Calculated properties

| Crystal | Symmetry | System | Functional | Atomic volume [Å3/atom] |
|---|---|---|---|---|
| tetragonal NbCo4Al3 | I4/mmm | biaxially strained by +1% in the (001) plane | MACE-MPA-0 (machine-learned potential) | 12 |
| Bi2Si2O7 | C2/m | +1% biaxial strain in the (001) plane | HSE06 | 14 |
| monoclinic In2Se5 | Cc | -3% uniaxial strain parallel to [100] | MACE-MPA-0+D3(BJ) (machine-learned potential) | 28 |
| tetragonal Ti3Mn2Pd | P4/mmm | - | PBEsol | 13 |